{"formula": "hexagonal ordered InSe0.5S0.5", "sg": "P63mc, hexagonal", "case": "two-dimensional (2D) nanosheet, 4 ML", "xc": "rVV10", "reciprocal of the direction-averaged inverse hole effective mass [m₀]": 2.141}
{"formula": "Li2BaSrSb2", "sg": "P-3m1", "xc": "LDA", "reciprocal of the direction-averaged inverse hole effective mass [m₀]": 0.175}